Formula  Space group  System  Theory  Remark  Core-level Mg 2p binding-energy shift (relative to Mg on Si's site at charge -2) [eV]  Initial-state part of the Mg 2p shift (relative to Mg on Si's site at charge -2) [eV]  Final-state (screening) part of the Mg 2p shift (relative to Mg on Si's site at charge -2) [eV]
alpha-quartz silicon(IV) oxide  #154  Mg–Mg defect pair (MgSi–MgSi), charge -2, atom: Mg with 5 O at 1.85 to 2.26 Å, part of the defect  r²SCAN ΔSCF  such values missed their lab check, which had only other elements; the frozen core may make Mg's shifts 10 to 20% too large  1.75  1.74  0.01